First-principles data

r2SCAN run on yttrium gold carbide (Y6Au2C) (space group P21/c, no. 14) finished: formation energy = -0.61 eV/atom